Simulation summary

Task: estimate the PBE result for CuInSn2 (P-6m2) (lattice fixed to that of AuCuSn2).
Answer: mean distance to the nearest neighbour 2.635 Å and mean distance from the In site to its 8 nearest neighbours 2.928 Å